[r²SCAN+rVV10] orthorhombic MgSiN₂, Ir dopant on a Mg site, 1 in 8: net spin magnetisation per cell = 1 μ_B, largest atomic spin magnetic moment = 0.483 μ_B
[MS-B86bl] monoclinic WAlO₄ (C2/m, no. 12), Re dopant on an Al site, 1 in 8 (remark: doubtful: the moment doesn't fit the electron count, so bands are partly filled on this k-mesh): net spin magnetisation per cell = 2.238 μ_B, largest atomic spin magnetic moment = 2.154 μ_B
[r2SCAN] In4S3Se3 (Cm), neutral In vacancy (site 1 of 4), 30-atom cell: net spin magnetisation per cell = 1 μ_B, largest atomic spin magnetic moment = 0.396 μ_B
[LDA] trigonal Hf₄S₅Se₃ (P3m1, no. 156), Sc dopant on a Hf site (site 2 of 4), 1 in 12 (remark: doubtful): net spin magnetisation per cell = 0.004 μ_B, largest atomic spin magnetic moment = 0.000 μ_B
[HSE06] rhombohedral K₄ZnSb₂ (R3̄m, no. 166), Ga dopant on a Zn site, 1 in 4: net spin magnetisation per cell = 1 μ_B, largest atomic spin magnetic moment = 0.034 μ_B
[PBEsol] triclinic In₃TiGa₅Sb₉ (P1, no. 1), close pair (remark: doubtful: the moment doesn't fit the electron count, so bands are partly filled on this k-mesh): net spin magnetisation per cell = 1.805 μ_B, largest atomic spin magnetic moment = 0.755 μ_B
[PBEsol] tetragonal CaRuO₄ (I4₁, no. 80), neutral native Ca interstitial, 24-atom cell (remark: doubtful): net spin magnetisation per cell = 0.490 μ_B, largest atomic spin magnetic moment = 0.314 μ_B
[r2SCAN] rhombohedral Co₂CuAl₂ (R3̄m, no. 166), Ga dopant on a Co site, 1 in 14 (remark: doubtful): net spin magnetisation per cell = 19.72 μ_B
[PBEsol+D3] monoclinic K₄H₂ClBr (P2/m, no. 10), neutral F interstitial defect, 32-atom cell: net spin magnetisation per cell = 1 μ_B, largest atomic spin magnetic moment = 0.025 μ_B
[r²SCAN+D3(BJ)] rhombohedral Al₇P₂As₃Sb₂ (R3m, no. 160), neutral native Al interstitial, 56-atom cell (remark: doubtful): net spin magnetisation per cell = 0.333 μ_B, largest atomic spin magnetic moment = 0.071 μ_B
[PBEsol] tetragonal K₂MgCl₂I₂ (I4/mmm, no. 139), Te dopant on a Cl site, 1 in 10: net spin magnetisation per cell = 1 μ_B, largest atomic spin magnetic moment = 0.413 μ_B
[r2SCAN] monoclinic BeAs₂ (P2₁/c, no. 14), neutral native As interstitial, 48-atom cell: net spin magnetisation per cell = 1 μ_B, largest atomic spin magnetic moment = 0.270 μ_B
[PBEsol] M-type LuTaO₄ (C2/c, no. 15), Mn dopant on a Lu site, 1 in 4: net spin magnetisation per cell = 4 μ_B, largest atomic spin magnetic moment = 3.297 μ_B
[r2SCAN] orthorhombic La₃AlO₆ (Cmc2₁, no. 36), Br dopant on an O site (site 3 of 4), 1 in 24: net spin magnetisation per cell = 1 μ_B, largest atomic spin magnetic moment = 0.069 μ_B
[WC] monoclinic BaTiO₃ (Pm, no. 6), neutral O vacancy (next to 2 Ti), 30-atom cell (remark: doubtful: the moment doesn't fit the electron count, so bands are partly filled on this k-mesh): net spin magnetisation per cell = 1.471 μ_B, largest atomic spin magnetic moment = 0.355 μ_B
[r2SCAN] Na2In2GeSe6 (Cc), neutral Na-on-In antisite (site 2 of 2), 44-atom cell: net spin magnetisation per cell = 2 μ_B, largest atomic spin magnetic moment = 0.341 μ_B
[HSE06] orthorhombic Zn₃Ga₂Si₃N₈ (Cmm2, no. 35), neutral N vacancy (next to 1 Ga and 3 Si), 32-atom cell (remark: doubtful): net spin magnetisation per cell = 0.000 μ_B, largest atomic spin magnetic moment = 0.000 μ_B
[MS-B86bl] rhombohedral Ca₄Sn₃GeN₈ (R3̄m, no. 166), neutral Ca vacancy (site 1 of 2), 32-atom cell: net spin magnetisation per cell = 1.968 μ_B, largest atomic spin magnetic moment = 0.126 μ_B
[LDA] pyrite-type SiN₂, Au dopant on a Si site, 1 in 8: net spin magnetisation per cell = 1 μ_B, largest atomic spin magnetic moment = 0.350 μ_B
[r²SCAN+rVV10] sulphotsumoite (Bi₃Te₂S), W dopant on a Bi site (next to 3 S), 4.17% W: net spin magnetisation per cell = 3.001 μ_B, largest atomic spin magnetic moment = 1.291 μ_B
[LDA] ZnGeO3 (Pnma), B substituting for Ge, 1 in 8: net spin magnetisation per cell = 1 μ_B, largest atomic spin magnetic moment = 0.505 μ_B
[DD-r²SCANH] trigonal BaSr₂S₃ (P3̄m1, no. 164), neutral Ba vacancy, 24-atom cell (remark: doubtful): net spin magnetisation per cell = 1.982 μ_B
[r2SCAN] tetragonal BeHg₃S₄ (I4̄2m, no. 121), Ag dopant on a Hg site (site 1 of 2), 1 in 24: net spin magnetisation per cell = 0.921 μ_B, largest atomic spin magnetic moment = 0.151 μ_B
[r2SCAN] monoclinic Ga₄Al₃P₃As₄ (Cm, no. 8), Hg dopant on an Al site (next to 2 As and 2 P), 1 in 6 (remark: doubtful): net spin magnetisation per cell = 0.444 μ_B, largest atomic spin magnetic moment = 0.052 μ_B
[r2SCAN] rhombohedral CsBiSe₂ (R3̄m, no. 166), Sn dopant on a Bi site, 1 in 7: net spin magnetisation per cell = 1 μ_B, largest atomic spin magnetic moment = 0.211 μ_B
[r2SCAN] delafossite ScCuO₂ (R3̄m, no. 166), Cd dopant on a Cu site, 1 in 7 (remark: doubtful): net spin magnetisation per cell = 0.482 μ_B, largest atomic spin magnetic moment = 0.056 μ_B
[r²SCAN+D3(BJ)] trigonal Hf₃SnSSe₇ (P3m1, no. 156), neutral Se vacancy (site 5 of 7), 36-atom cell (remark: doubtful: the moment doesn't fit the electron count, so bands are partly filled on this k-mesh): net spin magnetisation per cell = 1.624 μ_B, largest atomic spin magnetic moment = 0.250 μ_B
[WC] tetragonal NaGaGeS₄ (I4̄, no. 82), B dopant on a Ge site, 1 in 4: net spin magnetisation per cell = 1 μ_B, largest atomic spin magnetic moment = 0.112 μ_B
[PBEsol] tetragonal Na₂TiGeO₅ (P4/nmm, no. 129), Ga dopant on a Ge site, 1 in 4 (remark: doubtful: the moment doesn't fit the electron count, so bands are partly filled on this k-mesh): net spin magnetisation per cell = 0.792 μ_B, largest atomic spin magnetic moment = 0.074 μ_B
[r²SCAN+D3(BJ)] zinc-blende HgSe (F4̄3m, no. 216), Sn dopant on a Se site, 6.25% Sn (remark: doubtful: the moment doesn't fit the electron count, so bands are partly filled on this k-mesh): net spin magnetisation per cell = 0.963 μ_B, largest atomic spin magnetic moment = 0.140 μ_B
[PBEsol] trigonal SrBeAsH (P3m1, no. 156), neutral As vacancy, 36-atom cell (remark: doubtful): net spin magnetisation per cell = 0.098 μ_B, largest atomic spin magnetic moment = 0.002 μ_B
[PBEsol+D3(BJ)] trigonal HgZn₇S₄Te₄ (P3m1, no. 156), neutral Zn vacancy (site 4 of 7), 48-atom cell (remark: doubtful): net spin magnetisation per cell = 0.108 μ_B, largest atomic spin magnetic moment = 0.014 μ_B